Task: estimate the r2SCAN ΔSCF on r2SCAN+rVV10 geometries result for a surface Ni atom (bonded to H, 6 Al and 4 Ni; level with the adsorbate-free surface's top heavy atom) beside intact adsorbed SiHMe3 on NiAl(110) (clean surface) (θ = 1.08 nm⁻²) (remark: its lab check passed, but had no case like this).
Answer: core-level Ni 2p3/2 binding energy (from the Fermi level, calibrated to one measured line) 852.68 eV, core-level Ni 2p3/2 binding-energy shift (relative to the substrate's own line) -0.19 eV, initial-state part of the Ni 2p3/2 shift (relative to the substrate's own line) -0.07 eV and final-state (screening) part of the Ni 2p3/2 shift (relative to the substrate's own line) -0.12 eV

Task: estimate the rev-vdW-DF2//r2SCAN+rVV10 result for the reaction H2O → OH* + H* (dissociative adsorption) on clean α-quartz SiO2(0001) terminated with Si–O–Si bridges (in-plane supercell area of 1.44 nm²) (remark: not checked against measurements).
Answer: adsorption energy before reaction (negative if bound) -0.18 eV and reaction energy (from the separated reactants to the product, at the best site found) 1.47 eV

Q: What does transition-state theory on r2SCAN+rVV10 give for the reaction Si-H + HBr → Si-Br + H2 of one molecule with one Si-H bond in a-SiCN:H (39 at.% H, Si36N22C28H54) (scission of one typical 1.5 Å bond, first shell of attacked Si: 1 H + 1 N + 2 C, of departing H: 1 Si) (remark: not checked against measurements; the glass is a bond-switching model; no tunnelling or back reaction)?
A: The log10 of the prefactor in s⁻¹ (including the zero-point term, 900 °C) is 13.6.

Task: estimate the DD-RSH-CAM result for a lanthanum atom occupying a silicon lattice site in ordered Ge0.25Si0.75 (P-4m2) (at the 2g position of the ordered alloy, a site surrounded by 2 Si and 2 Ge atoms at 2.38 Å on average) (remark: a charge may not be stable; this method missed its lab check on levels).
Answer: zero phonon line (hole capture at charge -1) 0.48 eV, relaxation energy (hole capture at charge -1) 0.12 eV, mean phonon energy (hole capture at charge -1) 22 meV, classical barrier to nonradiative capture (hole capture at charge -1) 0.26 eV, emission peak if radiative (hole capture at charge -1) 0.36 eV and emission width at 300 K (hole capture at charge -1) 0.19 eV